Calculated properties

Calculations on the reaction CHC(CH)O* → CHCO* + CH* on Ru(10-15) with optB88-vdW//rev-vdW-DF2 (remark: the same calculation in rev-vdW-DF2 missed its lab check) yield a forward activation barrier from the adsorbed reactant of 1.00 eV.
Calculations on the bond scission of adsorbed BHBr that gives BH* and Br* on molybdenum (110) with r2SCAN+rVV10//rev-vdW-DF2 (remark: the same calculation in rev-vdW-DF2 missed its lab check) yield a forward activation barrier from the adsorbed reactant of 0.07 eV.